Computed values

crystal & symmetry & case & functional & remark & result \\
\hline
CuScSb2S5 & Cmc21, orthorhombic & vacancy on the S sublattice, site 4a at 0 0.15 0.43 & DD-RSH-CAM & further charges may be stable & transition level (2+/0) above E_v 0.96 eV; transition level (2+/0) below E_c 0.73 eV \\
tetragonal perovskite barium titanate & - & Ni atom occupying a Ti lattice site & DFT-HSE06 & further charges may be stable; By its imaginary polar vibration the perfect crystal would distort at 0 K, and these numbers are for the undistorted form & transition level (0/2-) above E_v 0.40 eV; transition level (0/2-) below E_c 2.95 eV \\
hafnium nickel tin half-Heusler & - & As atom occupying a Sn lattice site & DFT-HSE06 & further charges may be stable & donor level (+/0) above E_v 0.45 eV; donor level (+/0) below E_c 0.01 eV \\
alpha-quartz GeO2 & P3121 & Si on Ge's site next to Y on Ge's site & DFT-HSE06 & Si_Ge–Y_Ge can rearrange into a lower defect; the host may rearrange around Si_Ge–Y_Ge(+1) & donor level (+/0) above E_v 1.11 eV; donor level (+/0) below E_c 4.36 eV \\
SrCuInS3 & P21/m, monoclinic & La atom occupying a Sr lattice site & DD-RSH-CAM & further charges may be stable & transition level (+/-) above E_v 2.14 eV; transition level (+/-) below E_c 0.18 eV \\
NdCuS2 & P21/c, monoclinic & Cu self-interstitial & r2SCAN with HSE06 band edges & further charges may be stable; 4f levels left out & transition level (+/-) above E_v 2.01 eV; transition level (+/-) below E_c 0.06 eV \\
SrSiN2 & P21/c, monoclinic & Sr self-interstitial & DFT-HSE06 & further charges may be stable & double donor level (2+/+) above E_v 3.10 eV; double donor level (2+/+) below E_c 0.97 eV; donor level (+/0) above E_v 3.63 eV; donor level (+/0) below E_c 0.45 eV \\
ZnPdF6 & R-3, rhombohedral & vacancy on the Pd sublattice & r2SCAN with HSE06 band edges & further charges may be stable & acceptor level (0/-) above E_v 1.94 eV; acceptor level (0/-) below E_c 1.93 eV; transition level (-/3-) above E_v 3.62 eV; transition level (-/3-) below E_c 0.24 eV \\
cotunnite-type barium fluoride & - & S atom occupying a F lattice site, site 4c at 0.47 0.25 0.83 & r2SCAN with HSE06 band edges & further charges may be stable & acceptor level (0/-) above E_v 4.37 eV; acceptor level (0/-) below E_c 4.75 eV \\
AgCu2TaSe4 & P-42m, tetragonal & N atom occupying a Se lattice site & DD-RSH-CAM & - & acceptor level (0/-) above E_v 1.16 eV; acceptor level (0/-) below E_c 1.65 eV \\
ordered Hg0.5Cd0.5Te & P3m1, trigonal & interstitial H & r2SCAN+rVV10 with HSE06 band edges & - & donor level (+/0) above E_v 0.61 eV; donor level (+/0) below E_c 0.00 eV \\
Ni2Sc2O7 & Fd-3m, cubic & Ni self-interstitial & DFT-HSE06 & - & triple donor level (3+/2+) above E_v 0.35 eV; triple donor level (3+/2+) below E_c 1.66 eV \\
Cu2CdSiSe3S & Cm, monoclinic & Li atom occupying a Cd lattice site & r2SCAN with HSE06 band edges & - & acceptor level (0/-) above E_v 0.08 eV; acceptor level (0/-) below E_c 1.60 eV \\
Sr4Hf3SnO12 & P-1 & Sb on Sn's site & r2SCAN with HSE06 band edges & - & transition level (+/-) above E_v 4.32 eV; transition level (+/-) below E_c 1.61 eV \\
iodine trichloride & P21/c, monoclinic & interstitial H & r2SCAN+rVV10 with HSE06 band edges & - & donor level (+/0) above E_v 1.32 eV; donor level (+/0) below E_c 1.57 eV; acceptor level (0/-) above E_v 1.99 eV; acceptor level (0/-) below E_c 0.89 eV \\
BiInS3 & Pnma, orthorhombic & Pb atom occupying a Bi lattice site & r2SCAN+rVV10 with HSE06 band edges & further charges may be stable & transition level (+/-) above E_v 0.38 eV; transition level (+/-) below E_c 1.79 eV \\